DFT results

| Formula | System | Theory | Result |
|---|---|---|---|
| gaseous MnCl(CO)⁺ | sextet, cation of: carbonylchloromanganese | ωB97X-D3(BJ) | Mn-Cl distance 2.108 Å; Mn-C distance 2.245 Å; C-Mn-Cl angle 179 degrees |
| gaseous MnCl(CO)4⁺ | sextet, cation of: tetracarbonylchloromanganese | ωB97X-D3(BJ) | Mn-Cl distance 2.182 Å; shortest Mn-C distance (center to ligand) 2.357 Å; longest Mn-C distance (center to ligand) 2.446 Å; smallest C-Mn-C angle 88 degrees; largest C-Mn-C angle 170 degrees; smallest C-Mn-Cl angle 95 degrees |
| gaseous MnCl2⁺ | quintet, cation of: manganese dichloride | ωB97X-D3(BJ) | Mn-Cl distance (center to ligand) 2.070 Å; Cl-Mn-Cl angle 107 degrees |